With DFT (PBEsol), we obtain for the layered Ruddlesden-Popper perovskite Ba3Hf2O7 (I4/mmm space group, no applied stress, a ≤ b in the frame of the ideal RP cell) (remark: the same calculation in r2SCAN+rVV10 missed its lab check) a fraction of the a-axis ionic permittivity due to the soft mode of 0.51 and a soft-mode fraction of the ionic dielectric constant along b of 0.51.